DFT results

Q: What does DFT-PBEsol give for CsMgInAs$_2$ in C2/m, #12 (remark: doubtful)?
A: The hole eff. mass (directional harmonic avg.) is 0.555 mₑ.

Task: estimate the mBEEF result for ScRh$_4$Ga$_3$ in R$\bar{3}$m, #166.
Answer: density of electronic states g(E) within roughly 0.4 eV on either side of the Fermi level 0.314 states/eV per atom

Task: estimate the DFT-r2SCAN result for a (0001) thin film of CoPd (approximately 8 Å thick, {111} in cubic notation).
Answer: work function φ 4.9 eV

Task: estimate the DFT (LDA) result for the (0 1 0) surface of TiMo$_3$ in P2$_1$/m, #11 (film 8.8 angstroms in thickness).
Answer: work function φ 4.4 eV

Task: estimate the DFT-PBEsol result for chromium at the molybdenum position (Cr$_{\mathrm{Mo}}$) in AlB2-type molybdenum diboride (1-in-8 replacement) (remark: doubtful).
Answer: total spin moment m$_s$ of the cell 1.393 μ_B

Task: estimate the DFT-HSE06 result for CaMg$_3$F$_8$ in Immm, #71.
Answer: computed E$_{gap}$ 9.1 eV

Task: estimate the DFT-PBEsol result for Rb2RuCl4Br2 (100) in I4/mmm, No. 139 (slab thickness = 7.1 Å).
Answer: surface energy γ 0.1 J/m2

Task: estimate the DFT-PBEsol result for BaSrW$_2$O$_8$ in I$\bar{4}$, #82 (remark: doubtful).
Answer: conduction-band effective mass 1.94 mₑ

Q: What does DFT-r2SCAN give for the (1 1 0) surface of half-Heusler ScNiSb (film 12.8 angstroms in thickness)?
A: The valence band maximum below the vacuum level is 3.9 eV.

Q: What does DFT-HSE06 give for LaCrCl$_2$F$_4$ in I4/mmm, #139 (remark: doubtful)?
A: The hole eff. mass (directional harmonic avg.) is 3.058 mₑ.

Task: estimate the DFT-PBEsol result for Nb substituting for Mn in MnCo2Ge in Fm-3m (1 in 8).
Answer: density of electronic states g(E) within roughly 0.4 eV on either side of the Fermi level 0.442 states/eV per atom, spin polarisation near the Fermi level 29.65 %, total spin moment m$_s$ of the cell 38 μ_B and largest on-site spin moment 3.096 μ_B

Q: What does DFT-r2SCAN give for Au substituting for Hf in HfWSi in Pnma (1 in 8)?
A: The density of electronic states g(E) within roughly 0.4 eV on either side of the Fermi level is 0.331 states/eV per atom.

Task: estimate the DFT-r2SCAN result for the (110) surface of Hf2FeCu in P4/mmm (6.6 Å film) (remark: doubtful).
Answer: surface energy γ 2.0 J/m2

Task: estimate the AM05 result for cadmium at the copper position (Cd$_{\mathrm{Cu}}$) in Cu$_2$InFeSe$_4$ in I$\bar{4}$2m, #121 (1-in-8 replacement).
Answer: density of electronic states g(E) within roughly 0.4 eV on either side of the Fermi level 0.499 states/eV per atom, spin polarisation near the Fermi level -32.88 %, total spin moment m$_s$ of the cell 16.77 μ_B and largest on-site spin moment 3.259 μ_B

Q: What does optPBE-vdW give for an ultrathin sheet of Hf$_4$ZrS$_8$Te$_2$?
A: The electron affinity (EA) is 5.2 eV.

Task: estimate the PBEsol+DMFT result for K2MnH6 (110) in Fm-3m, No. 225 (slab thickness = 11.4 Å).
Answer: computed E$_{gap}$ 2.2 eV

Q: What does vdW-DF-cx give for a neutral I vacancy (next to 6 Sr) in SrCaNI in P-6m2 (32-atom cell) (remark: doubtful: a missing or small moment may come from starting with too little spin, or none)?
A: The total spin moment m$_s$ of the cell is 0.000 μ_B and the largest on-site spin moment is 0.000 μ_B.

Task: estimate the DFT-PBEsol result for the (0001) surface of Au$_3$SnBi$_3$ in R$\bar{3}$, #148 (film 11.3 angstroms in thickness).
Answer: surface energy γ 0.4 J/m2

Task: estimate the DFT-HSE06 result for a neutral phosphorus interstitial (P$_{\mathrm{i}}$) in InAl$_5$P$_6$ in C222, #21 (24-atom supercell, referenced to the pure elements) (remark: doubtful: it includes the strain energy of another functional's geometry).
Answer: formation energy 3.6 eV

Task: estimate the BEEF-vdW result for a neutral calcium-on-chromium antisite defect (Ca$_{\mathrm{Cr}}$) in CaCr$_2$B$_6$ in Immm, #71 (27 atoms per supercell).
Answer: density of electronic states g(E) within roughly 0.4 eV on either side of the Fermi level 0.370 states/eV per atom

Q: What does DFT-r2SCAN give for the (1 1 0) surface of Zr$_4$TiZn in P4/mmm, #123 (film 6.5 angstroms in thickness)?
A: The computed E$_{gap}$ is 0.0 eV.

Q: What does DFT-PBEsol give for Br substituting for O in LiNbO2 in P63/mmc (1 in 16)?
A: The ΔE$_{sub}$ is 6.0 eV.

Task: estimate the MACE-MPA-0 (machine-learned potential) result for germanium at the indium position (Ge$_{\mathrm{In}}$) in Ti$_2$Pd$_2$InSb in Fdd2, #43 (1-in-4 replacement).
Answer: ΔE$_{sub}$ -0.5 eV

Q: What does r2SCAN+SOC give for the (010) surface of ScZr7 in Immm (9.8 Å film) (remark: doubtful: it includes the strain energy of another functional's geometry)?
A: The surface energy γ is 1.9 J/m2.